DFT results

| compound | system | functional | Φ(θ = 9.4 nm⁻²) [eV] | mean Bader charge per adsorbate at 9.4 per nm² [e] | Φ(θ = 11.2 nm⁻²) [eV] | mean Bader charge per adsorbate at 11.2 per nm² [e] |
|---|---|---|---|---|---|---|
| an adlayer of CH3C on Rh(211) | 1.07 nm² cell | rev-vdW-DF2 | 3.23 | -0.27 | 3.05 | -0.26 |